Simulation summary

the gas-phase reaction PdCp2 → PdCp + Cp; PBE0-D3(BJ) (remark: a ground state's spin is unsure); length of the Pd-C bond to the dissociating ligand before dissociation 2.363 Å; total WMBO to the leaving ligand 0.91; Bader charge of the leaving ligand in the reactant -0.25 e; D$_{e}$ (frozen fragment geometries) 289 kJ/mol